Simulation summary

crystal	symmetry	case	method	remark	result
clean (110) surface of tungsten	-	full inhibitor layer of butylsilane (bound by SiH3(nBu) → SiC4H11* + ½ H2), 1.48 nm² supercell, coverage of 4.7 molecules/nm²	r²SCAN+rVV10	a denser layer of further products may form	vacuum level relative to the Fermi level, E_vac − EF 3.40 eV
Sb–Ta pair (neutral atoms, isolated)	-	lowest state found, φ defined by V(r) = (Z_1Z_2e²/4πε_0r)φ(r)	scalar-relativistic r²SCAN	not checked against measurements; lacks spin-orbit coupling, which matters here	screening function at an interatomic distance of 1.1 Å 0.00382; screening function at an interatomic distance of 1.2 Å 0.00274; screening function at an interatomic distance of 1.3 Å 0.00197; screening function at an interatomic distance of 1.4 Å 0.00139; screening function at an interatomic distance of 1.5 Å 0.000980; screening function at an interatomic distance of 1.6 Å 0.000680
Ge-Ge bond cleavage in Ge(GeH3)2F-GeH3 (a cluster model of germanium) by OH⁻ in aqueous solution	-	3 further explicit waters, etchant at 1 mol/L	ωB97M-V/C-PCM//B3LYP-D4	this method missed its lab check	free energy of the pre-reaction complex with respect to the isolated reactants at 25 °C 19.1 kJ mol⁻¹; relative Gibbs energy of the post-reaction complex (25 °C, separated reactants as zero) 13.3 kJ mol⁻¹
c-Si	-	Sn–vacancy pair, charge -1, spin 1/2, about C2h symmetry, nucleus: Si with 3 Si at 2.34 to 2.40 Å and 1 Sn at 2.84 Å, with the most spin, mean of 4 alike	PBEsol on HSE06 geometries	sensitive to the k-mesh; the isotropic part lacks core polarization	²⁹Si isotropic hyperfine coupling constant -105 MHz; anisotropic ²⁹Si hyperfine constant b (A∥ = a + 2b) -13.2 MHz
SiCl3CH2CHCH2(ads) → CH2CHCH2(ads) + SiCl3(ads) on NiSi2(111) with Si termination	-	-	harmonic transition-state theory on r²SCAN+rVV10//rev-vdW-DF2	the same calculation in rev-vdW-DF2 missed its lab check on barriers	log10 of the rate constant of the forward reaction in s⁻¹ at 200 °C -2.2; log10 of the rate constant of the forward reaction in s⁻¹ at 300 °C 0.6; log10 of the rate constant of the forward reaction in s⁻¹ at 400 °C 2.6; log10 kb (s⁻¹ per site, unit coverages) at 300 °C -3.1; log10 of the reaction probability per gas-surface collision at 300 °C -7.5
NH2/H-terminated AlN(10-10) (one NH2 on each surface Al, one H on each surface N)	-	band of the N-H stretch of hydrogen-bonded NH2 bonded to Al (one mode per cell) at the reacting site after the step N-H* + SiMe3(NMe2) → N-SiMe3* + HNMe2, slab model with a cell area of 0.9 nm²	DFT-PBEsol	the product may have lower forms	harmonic frequency 3308 1/cm
In-doped SiGe (F-43m, 2.2×10²⁰ cm⁻³, 0.926% of Si sites substituted)	-	ordered alloy, periodic dopants in charge state q = 0, undoped lattice parameters from r2SCAN, w/o SOC	TASK on r²SCAN geometries	not checked against measurements	change in VBM energy due to doping, with the host atom cores as reference 0.068 eV; spectral weight PKm(k) of the valence band edge state 92 %; In character of the VBM 2.4 %; doping-induced conduction band edge shift (aligned at the host cores) 0.016 eV; unfolded spectral weight of the conduction band minimum 99 %; indium character of the conduction band edge 0.3 %
surface decomposition of CH3CHCH* to CH3CHC* + H* on the Al termination of Al3Ti(110)	-	-	harmonic transition-state theory on r²SCAN+rVV10//rev-vdW-DF2	the same calculation in rev-vdW-DF2 missed its lab check on barriers	log10 of the rate constant of the forward reaction in s⁻¹ at 200 °C 9.6; log10 of the rate constant of the forward reaction in s⁻¹ at 300 °C 10.2; log10 of the rate constant of the forward reaction in s⁻¹ at 400 °C 10.7; log10 kb (s⁻¹ per site, unit coverages) at 300 °C 10.8
methylated a-SiO2 (SiOCH model) with 2.8 Si-CH3 and 1.4 OH per nm²	-	reaction O-[C4H12NSi]* + Ru(EtCp)2 → O-Ru(EtCp)* + [C4H12NSi]EtCp (Ru(EtCp)2 = bis(ethylcyclopentadienyl)ruthenium) at a full inhibitor layer of bis(dimethylamino)dimethylsilane (bound by SiMe2(NMe2)2 + H* → SiC4H12N* + C2H7N; 0.7 per nm²), 1.45 nm² periodic slab model	HSE06-D3(BJ)//r²SCAN+rVV10	not checked against measurements; one patch of a glass that a learned potential made; the slab may have a lower form	adsorbed-product state energy with respect to the isolated reactants 3.18 eV; reaction energy between isolated reactants and isolated products 3.67 eV
VSi2	P6222	antisite disorder, long-range order parameter 0.76, where 1 is ordered and 0 random	DFT-PBEsol	-	N(EF) 0.50 states/(eV atom); excess energy per atom over the defect-free crystal 0.213 eV atom⁻¹
hydroxylated monoclinic ZrO2(-111), with 4.5 bridging OH per nm²	-	O atom (in C5H7O2; bonded to C, and to 2 Zr of the surface) of reacted acetylacetone (enol) (split into C5H7O2 (on Zr) and H (on O)), coverage 0.75 per nm²	PBEsol ΔSCF on r²SCAN+rVV10 geometries	not checked against measurements; other products may be lower	core-level shift (CLS) of O 1s with respect to O bound to C in the free acetylacetone molecule -0.81 eV
GaInZnO4	R3m	Sc replacing Ga, ordered model, charge q = 0, n_def = 1×10²⁰ cm⁻³	HSE06 (partly with r²SCAN force constants) + T-matrix and Boltzmann transport	the same calculation in r2SCAN missed its lab check; the real, disordered material conducts heat much less well	mean inverse phonon lifetime at 0.5 THz from defect-induced force-constant changes alone 0.0010 ns⁻¹; mean inverse phonon lifetime at 1 THz from defect-induced force-constant changes alone 0.017 ns⁻¹; mean inverse phonon lifetime at 1.5 THz from defect-induced force-constant changes alone 0.096 ns⁻¹; mean inverse phonon lifetime at 2 THz from defect-induced force-constant changes alone 0.41 ns⁻¹; mean inverse phonon lifetime at 3 THz from defect-induced force-constant changes alone 12 ns⁻¹; mean inverse phonon lifetime at 4 THz from defect-induced force-constant changes alone 8.6 ns⁻¹
a-InGaZnO (In:Ga:Zn = 1:2:1)	-	Ga atom (bonded to 4 O; to 5 O without the defect; 2.07 Å from the defect) at an O vacancy holding two H (charge +2; as one H on metal and a hydroxyl; the missing O was bonded to 2 In, 1 Ga and 1 Zn; nearest metals Zn at 2.0 Å, Ga at 2.1 Å, In at 2.5 Å, In at 2.9 Å and Ga at 3.2 Å)	LAK on r²SCAN geometries	such values missed their lab check; a learned potential made the glass	NQCC C_Q for Ga-71 13.7 MHz
decomposition of surface-bound SiH3F to surface-bound SiH3 and fluorine adatom on Ru(0001)	-	-	RPBE//rev-vdW-DF2	it probably has a faster way to split; only an estimate, as no saddle converged; a reactant or product has no intact minimum	apparent activation energy relative to the gas-phase reactant -0.52 eV
AlZr	Cmcm	0.2 at% Zr above stoichiometry	r²SCAN + dilute-defect thermodynamics	this method missed its lab check on diffusion in compounds	effective diffusion activation energy along [100] at 300 °C, Al vacancy mechanism, sum of formation and migration energies 3.68 eV; effective diffusion activation energy along [100] at 300 °C, Zr vacancy mechanism, sum of formation and migration energies 5.34 eV; Q_eff ∥ a (300 °C, Al antisite-vacancy pair, formation + migration) 7.87 eV; Q_eff ∥ a (300 °C, Zr antisite-vacancy pair, formation + migration) 2.98 eV; Ea,eff(Al_i, ∥a, 300 °C), formation plus migration 3.89 eV; Ea,eff(Zr_i, ∥a, 300 °C), formation plus migration 4.16 eV
a-Si3N4 with 4.3 NH2/nm² and 4.3 NH/nm²	-	reaction [C2H3O2]* + MoO2Cl2 → Cl* + [C2H3O2]MoO2Cl at a full inhibitor layer of acetic acid (bound by AcOH + NH2* → C2H3O2* + NH3; 4.3 per nm²), 1.16 nm² slab cell, gas phase at 10 Pa	transition-state theory on r²SCAN+rVV10	not checked against measurements; from a constrained structure, not a true saddle; its edge-sharing tetrahedra may be unusually reactive; one patch of a glass that a learned potential made; the slab has a lower form; with estimated vibrations	base-10 logarithm of the Arrhenius A factor for reaction from the adsorbed precursor state in s⁻¹ at 400 °C 13.2; lg(k/s⁻¹) for the reaction starting from the adsorbed state, 400 °C -1.4
vacuum-separated Hf0.5Zr0.5O2 (010) slab containing 6 cation planes and constructed from the nonpolar orthorhombic structure (space group Pbcn)	-	indices based on a 4.9 × 5.7 × 5.2 Å unit cell, layered Hf/Zr ordering, 1 adsorbed H2O per face, 26 Å² surface cell	r²SCAN+rVV10	not checked against measurements; it may have no barrier to the lower form; sensitive to the arrangement of H; only metastable	average bond length of 2-fold cation-coordinated OH at the termination with the higher vacuum level 2.16 Å; ⟨q_Bader⟩ for OH coordinated by 2 cations on the higher-E_vac surface -0.70 e
t-phase HfO2 (P42/nmc) with 12.5% Al (cation-site basis) and 3.12% compensating O vacancies (O-site basis)	-	unstressed, disorder represented by a single Hf28Al4O62 quasirandom cell	DFT (LDA)	not checked against measurements; the tetragonal cell is distorted, and is tetragonal only on average	shortest cell edge in the pseudocubic setting 4.986 Å; median of the three pseudocubic lattice parameters 5.009 Å; max(apc, bpc, cpc) 5.108 Å
gas-phase ion-pair formation e⁻ + Si(NMe2)2(NEtMe) → Si(NMe2)2⁺ + NEtMe⁻ + e⁻	-	-	ωB97M-V//ωB97X-D3(BJ)	not checked against measurements	minimum energy thermochemically required for the reaction at 0 K 8.85 eV
InGaZnO4 (R3m) with Ge on 25% of the Zn sites (3.1×10²¹ cm⁻³)	-	crystal with Ga and Zn in separate layers, periodic array of neutral dopants, at the undoped r2SCAN lattice, site symmetry 3m	DFT-r2SCAN	not checked against measurements	average bond length around Ge 1.829 Å; min. NN distance of Ge 1.826 Å; longest Ge nearest-neighbor bond length 1.830 Å; magnitude of the Ge off-centring from the lattice site 0.01 Å; average nearest-neighbor distance of the replaced atom in the undoped crystal 1.987 Å
supported Sn_3 cluster on bare TiN(100)	-	most favorable lying-down configuration	r²SCAN+rVV10	-	minimum Sn–Sn distance within the cluster 2.89 Å; shortest distance to a surface N atom 2.36 Å; sum of the Bader charges of the cluster atoms -0.37 e; net spin magnetization of the cluster by Hirshfeld partitioning 0.0 μ_B; binding energy of the cluster to the surface, relative to the free cluster in the same frozen geometry (positive if bound) 4.09 eV
a free-standing (001) film of 2 cation layers cut from polar orthorhombic (Pca21) HfO2	-	polar axis c, with 2 H2O taken up on each face and 1 × (H⁺ taken off on the positive face and H⁺ added on the negative face) per 26 Å² cell	r²SCAN on r²SCAN+rVV10 geometries	not checked against measurements; rough, as the bare film leaves this phase	ΔE per cell for H2O uptake by the bare film (ΔE < 0 is favorable) -5.429 eV
ZB AlN containing germanium dopants on 12.5% of cation sites and compensating cation vacancies at a site fraction of 4.17%	-	unstressed, disorder represented by a single Al40Ge6N48 quasirandom cell	DFT-r2SCAN	the same calculation in HSE06 missed its lab check	calculated energy band gap (counting any defect levels) 2.41 eV
gaseous GeMe2(OMe)	-	name: methoxodimethylgermanium	binary-encounter-Bethe (BEB) theory on Hartree-Fock orbitals with an ωB97M-V threshold	not checked against measurements	total ionisation cross section σ_ion for 8 eV electrons 0.0914 Å²; total ionisation cross section σ_ion for 10 eV electrons 0.421 Å²; total ionisation cross section σ_ion for 12 eV electrons 0.793 Å²; total ionisation cross section σ_ion for 15 eV electrons 1.85 Å²; total ionisation cross section σ_ion for 20 eV electrons 4.77 Å²; total ionisation cross section σ_ion for 30 eV electrons 9.13 Å²